DFT results

Task: estimate the PBE+U result for Mn5ZnO8 [F-43m].
Answer: energy of formation -1.9 eV/atom

Q: What does PBE give for ordered Zn0.5Hg0.5Te [P4/mmm]?
A: The energy of formation is -0.1 eV/atom.

Q: What does PBE give for CSi3O8 [Cmmm] (remark: doubtful: it includes the strain energy of another functional's geometry)?
A: The energy of formation is -1.6 eV/atom.

Q: What does PBEsol give for ordered CuSe0.25Te0.75 [P-6m2]?
A: The energy of formation is 0.0 eV/atom.